HSE06 predicts that P_Sb in SbTe₅ (space group P2/m) (1 of 4 replaced) (remark: doubtful: the cells may differ in a second way, such as a distortion that only some of them made, so their differences needn't come from the stated change) has a DOS near EF (about ±0.4 eV) of 0.248 states/eV per atom.
rVV10 predicts that L12 TiPd₃ (space group Pm3̄m) (remark: doubtful: the average over energy may be far from the value at the Fermi level itself, and can even change the other way) has a DOS near EF (about ±0.4 eV) of 0.934 states/eV per atom.
BEEF-vdW predicts that the (100) surface of ZrWCoSi2 (space group I-4m2) (7.5 Å film) has an electron work function of 4.77 eV.
HISS+SOC predicts that a (110) slab of chalcopyrite Ga₀.₅Al₀.₅As (10.0 Å slab) has a calculated smallest valence-to-conduction band gap at the same k-point of 2.223 eV.